Calculations on an In atom (bonded to 6 O at 2.12 to 2.30 Å) (the higher in coupling of 2 such) in amorphous In-Ga-Zn-O (In:Ga:Zn = 2:1:3) (defect-free, quenched sample 3) with r2SCAN (remark: such values missed their lab check, which had only other elements; a learned potential made the glass) yield a C_Q (e²qQ/h) of ¹¹⁵In of 221 MHz and an electric-field-gradient (EFG) asymmetry η of 0.09.
Calculations on a hydroxyl's H at interstitial H (charge -1; with two electrons trapped on metals) in amorphous InGaO_x (In/Ga = 1/1) with LAK on r²SCAN geometries (remark: such values missed their lab check, which had only other elements; a learned potential made the glass; some sites may ionize in a larger cell; some sites aren't minima in HSE06; most sites include a lasting rearrangement of the glass; most sites are probably less stable than at charge +1) yield an absolute ²H quadrupole coupling constant C_Q, averaged over 32 sites of 0.226 MHz, a ²H quadrupole coupling e²qQ/h (C_Q), smallest magnitude among 32 sites of 0.140 MHz, a largest absolute ²H quadrupole coupling constant C_Q among 32 sites of 0.291 MHz, a 1σ width of the distribution of ²H quadrupolar coupling (C_Q) magnitudes over 32 sites of 0.046 MHz, a mean ²H abs(C_Q), 3 sites whose O is bonded to 2 Ga of 0.187 MHz and a ²H quadrupole coupling e²qQ/h (C_Q), average magnitude over the 9 sites with the H-bearing O bonded to 2 In and 1 Ga of 0.239 MHz.
With HSE06, we obtain for a water interstitial (H2O or 2 OH) in amorphous In-Ga-Zn oxide of atomic ratio In:Ga:Zn = 2:1:2 (at a site beside a void where it rests at charge 0 as two hydroxyls, with O bonded to Ga at 1.85 Å, Zn at 1.97 Å, and O bonded to Zn at 2.01 Å, In at 2.13 Å, Fermi level at the conduction band minimum, against water vapour) (remark: a learned potential made the glass; not checked against measurements, and a related check on crystals missed; without dispersion; one site in one model) an energy of formation for charge state 0 of -0.81 eV.
Calculations on a C atom (bonded to H, 2 C and Ru, and to Hf of the surface) of intact adsorbed Ru(EtCp)2 on am-HfO2 with a surface F concentration of 6.7 at./nm² (coverage 0.84 per nm²) with PBEsol ΔSCF on r²SCAN+rVV10 geometries (remark: its lab check passed, but had no case like this; one small patch, and a learned potential made the glass; the surface is metastable, as it has a lower form) yield an EB(C 1s) (adsorbate-free surface E_vac = 0, calibrated to one experimental line) of 290.20 eV.
With LAK on r²SCAN geometries, we obtain for an In atom (bonded to 5 O; 2.65 Å from the defect) at an O vacancy (charge 0; the missing O was bonded to 4 In; nearest metals In at 2.0 Å, In at 2.1 Å, In at 2.5 Å, In at 2.7 Å and Ga at 3.4 Å) in amorphous In-Ga-Zn-O (In:Ga:Zn = 4:1:1) (remark: such values missed their lab check, which had only other elements; a learned potential made the glass) a C_Q (e²qQ/h) of ¹¹⁵In of -200 MHz.
With PBEsol ΔSCF on r²SCAN+rVV10 geometries, we obtain for a C atom (in C6H18N3Si; bonded to 3 H and N; one of 6 alike) of the adsorbed product of the step N-H* + SiH(NMe2)3 → N-Si(NMe2)3* + H2 on β-Si3N4(0001) surface with 6.0 NH2 and 6.0 NH groups per nm² (coverage 0.67 per nm²) (remark: not checked against measurements; the product may have lower forms) a C 1s core-level shift (CLS) referenced to C with 3 H and one N as bonded neighbors in the free tris(dimethylamino)silane (3DMAS) molecule of -1.12 eV.
Calculations on an ordered monolayer of the carboxylic acid C7H5F9O2 (R-COOH → RCOO* + H*, R = 1H,1H,2H,2H-perfluorohexyl, H* on a surface anion) on bare rutile SnO2(110) with rev-vdW-DF2 (remark: not checked against measurements; sensitive to the slab's thickness; a small difference, which magnifies errors) yield a ΔE per added molecule (1.86 → 2.33 molecules/nm², ΔE < 0 favorable) of -2.8 eV and a ΔE per added molecule (2.33 → 3.11 molecules/nm², ΔE < 0 favorable) of -1.8 eV.
With PBEsol on HSE06 geometries, we obtain for Hf_{Al} in AlN (aluminum nitride) (charge 0, spin 1/2, about Cs symmetry, nucleus: Al with 4 N at 1.87 to 1.89 Å, 3.26 Å from the atom with the most spin) a ²⁷Al nuclear quadrupole coupling constant (NQCC) of 1.45 MHz and a spin-up minus spin-down electron count in the atom's Voronoi cell of 0.011 electrons.
Calculations on Ni on Si's site in Si2N2O (Cmc21) (charge +1, spin 5/2, about C1 symmetry, nucleus: N with 2 Si at 1.75 Å and 1 Ni at 1.85 Å, 1.85 Å from the atom with the most spin) with PBEsol on HSE06 geometries yield an a_iso(¹⁴N) of 8.12 MHz, a dipolar hyperfine coupling T of ¹⁴N (A∥ = A_iso + 2T) of 3.33 MHz, a ¹⁴N NQCC of 1.25 MHz and a spin-up minus spin-down electron count in the atom's Voronoi cell of 0.632 electrons.
With PBEsol ΔSCF on r²SCAN+rVV10 geometries, we obtain for a C atom (bonded to 2 O and C, and to O of the surface) of intact adsorbed acetic acid on hydroxylated hexagonal La2O3(0001) surface at a coverage of 10.0 OH nm⁻² (coverage 0.83 per nm²) (remark: its lab check passed, but had no case like this; one of several forms of this termination; the surface is metastable, as it has a lower form; at best metastable, as a reacted form is lower; a bond of the surface opens; a little less sure, as it converged slowly) an EB(C 1s) (adsorbate-free surface E_vac = 0, calibrated to one experimental line) of 292.48 eV.
With HSE06 on r²SCAN geometries, we obtain for Nb_Ga-doped α-Ga2O3 (R-3c) at 3.12% Ga-site occupancy (1.3×10^21 cm^-3) (periodic array of neutral dopants, at the undoped r2SCAN lattice, no spin-orbit coupling) (remark: not checked against measurements) a shift of the valence band maximum on doping, referenced to the host atomic cores of -0.034 eV, a valence-band-edge spectral weight after doping of 97 %, a Nb contribution to the valence band maximum of 0.1 %, a VB edge exchange splitting (minority spin minus majority spin) of 0.008 eV, a change in CBM energy due to doping, with the host atom cores as reference of 0.105 eV and an unfolded spectral weight of the conduction band minimum of 97 %.
With PBEsol, we obtain for the band of the Al-O stretch of OH bonded to Al and Hf (mixed with the Hf-O stretch of OH bonded to Al and Hf; Hf-O stretch of OH bonded to Hf and Si; one mode per cell) at the reacting site after the step Hf-O-H* + AlMe3 → Hf-O-AlMe2* + CH4 (earlier: HfCl4 binds at O-H and loses Cl as HCl, then H2O replaces the grafted group's Cl with OH, releasing HCl (three times)) on α-cristobalite SiO2(101) surface with 4.9 single silanol groups per nm² (1.6 nm² cell) (remark: the product may have lower forms) a ⟨d⟩ of the stretching bonds of 1.913 Å.